Computed values

According to r2SCAN+rVV10, orthorhombic BiGeY (space group Cmcm) has a formation energy of -0.7 eV per atom.
At the r2SCAN+U level, rhombohedral Ca₂CoO₆Ta (space group R-3) shows a formation energy of -2.9 eV per atom.
According to HSE, NaTl2BiF6 (space group Fm-3m) has a formation energy of -2.2 eV per atom.
According to r2SCAN+D4, monoclinic AuCuH₂S₂ (space group P2/c) has a formation energy of -0.1 eV per atom.
According to r²SCAN, cubic Ir₂LiSb (space group Fm-3m) has a formation energy of -0.3 eV per atom.
At the r²SCAN level, tetragonal BeCu₂S₄Si (space group I-42m) shows a formation energy of -0.7 eV per atom.
According to r²SCAN, PdPt2Si6 (space group I4/mmm) has a formation energy of -0.3 eV per atom.
At the HSE level, RaPb2F6 (space group Immm) shows a formation energy of -2.9 eV per atom.
According to r2SCAN+rVV10, IrBeB (space group P4/nmm) has a formation energy of -0.4 eV per atom.
At the HSE06+D3 level, alpha-PbO (space group P4/nmm) shows a formation energy of -1.1 eV per atom. Experiment gives PbO (P4/nmm) a formation enthalpy of -218.99 kJ/mol (red, 298 K).
According to r²SCAN, tetragonal Cu₂Na₄OTe₂ (space group I4/mmm) has a formation energy of -0.6 eV per atom.
At the r2SCAN+rVV10 level, orthorhombic BF₄SbZn₂ (space group P2₁2₁2₁) shows a formation energy of -2.0 eV per atom.